With PBEsol + Landauer transport, we obtain for Zn at the Σ5 (310)[001] symmetric tilt grain boundary in bcc W (substituting for W, 6.3 solute atoms per nm²) (remark: the same calculation in r2SCAN missed its lab check on pure metals' clean boundaries; the solute changed the boundary's structure; may not be converged) a specific resistance added to the clean boundary's of 0.7 fΩ m², a specific resistance of 1.73 fΩ m², a mean electron reflection probability of 62.2 % and a Landauer conductance per area of 0.3595 ×10¹⁵ S/m².

With r2SCAN + Landauer transport, we obtain for the Mg impurity in the Σ19 (116)[1-10] symmetric tilt boundary of bcc molybdenum (on Mo sites, solute coverage 3.27 atoms/nm²) (remark: this method missed its lab check on pure metals' clean boundaries; may not be converged) a specific resistance added to the clean boundary's of 0.019 fΩ m², a specific resistance of 0.870 fΩ m², a mean electron reflection probability of 51.8 % and a Landauer conductance per area of 0.5961 ×10¹⁵ S/m².

With PBEsol with spin–orbit coupling + Landauer transport, we obtain for the Ru-doped Σ9 (221)[1-10] symmetric tilt grain boundary in fcc Ir (on Ir sites, solute coverage 2.25 atoms/nm²) (remark: the same calculation in r2SCAN missed its lab check on pure metals' clean boundaries; may not be converged) a specific resistance added to the clean boundary's of 0.021 fΩ m², a specific resistance of 0.693 fΩ m², a mean electron reflection probability of 56.5 % and a Landauer conductance per area of 0.8149 ×10¹⁵ S/m².